Computed values

compound, space group, system, theory, remark, specific surface energy [J m-2]
Ac2Cu2O5, #12, "(110)-oriented surface, 7.8 Å film", HSE06, doubtful: it includes the strain energy of another functional's geometry, 0.66
Bi2In3Sr2, #12, "(100)-oriented surface, 11.2 Å film", MS1, doubtful: it includes the strain energy of another functional's geometry, 0.42
Cu5Mg, #155, "(10-10)-oriented surface, 7.8 Å film", MACE-MPA-0 (machine-learned potential), -, 1.25
GaLa2Ni2, #15, "(010)-oriented surface, 11.0 Å film", PBEsol, -, 1.23
ClF2GeK, #11, "(010)-oriented surface, 5.9 Å film", vdW-DF-C09, doubtful: it includes the strain energy of another functional's geometry, 0.25
double perovskite InNbO6Sr2, #14, "(010)-oriented surface, 11.5 Å film", r2SCAN, -, 1.28
MgZr2Au3, P4/mmm, "(101) surface, 11.9 Å film", PBEsol, -, 1.69
AsN2S2Y6, #12, "(110)-oriented surface, 5.3 Å film", HSE06, doubtful: it includes the strain energy of another functional's geometry, 1.08
SrCu2Se2, P-3m1, "(11-20) surface, 4.1 Å film", PET-OMat-S+D3(BJ) (machine-learned potential), -, 0.63
Cd5SeTe4, Imm2, "(100) surface, 9.1 Å film", PET-OMat-S (machine-learned potential), -, 0.19
MgRb2Se4Zn2, #12, "(010)-oriented surface, 8.0 Å film", r2SCAN, -, 0.48
Ag8Cu, #12, "(001)-oriented surface, 10.7 Å film", PBEsol, -, 1.18
Pt3Sn, #194, "(0001)-oriented surface, 9.2 Å film", r2SCAN, -, 1.19
AuFeLa3, #12, "(010)-oriented surface, 3.8 Å film", PBEsol, -, 0.82
MgPtSn, P-62m, "(10-10) surface, 17.2 Å film", PET-OMat-S (machine-learned potential), -, 0.99
GaSiZr4, #124, "(101)-oriented surface, 8.3 Å film", r2SCAN+SOC, doubtful: it includes the strain energy of another functional's geometry, 1.94
BaSe3Si, #12, "(001)-oriented surface, 10.7 Å film", rev-vdW-DF2, doubtful: it includes the strain energy of another functional's geometry, 0.25
MgRuNiGa, F-43m, "(110) surface, 4.2 Å film", BEEF-vdW, doubtful: it includes the strain energy of another functional's geometry, 1.40
AgAl2SiSr, #44, "(100)-oriented surface, 4.2 Å film", PET-OMat-S (machine-learned potential), -, 0.82
MnN3Zn2, #36, "(100)-oriented surface, 9.4 Å film", r2SCAN, not the ground state, 1.18
HfAuIn, Cmcm, "(001) surface, 6.8 Å film", mBEEF, doubtful: it includes the strain energy of another functional's geometry, 1.18
Co2FeNi4, #160, "(11-20)-oriented surface, 3.7 Å film", r2SCAN, -, 2.45
RbNaSe, P4/nmm, "(100) surface, 7.2 Å film", PBEsol, -, 0.38
ordered Ga0.2Al0.8P0.8As0.2, #44, "(100)-oriented surface, 7.8 Å film", PBEsol+D3(BJ), doubtful: it includes the strain energy of another functional's geometry, 1.19